- Ta2TiC3 (P-3m1), cell parameters taken from Ta2VC3: PBE mean distance to the nearest neighbour 2.186 Å, mean distance from the Ti site to its 6 nearest neighbours 2.172 Å
- Mg2Zn3O5 (Cm), +3% shear, axes [010] and [001]: PBEsol+D3(BJ) hole mass (harmonic mean over directions) 0.780 m_e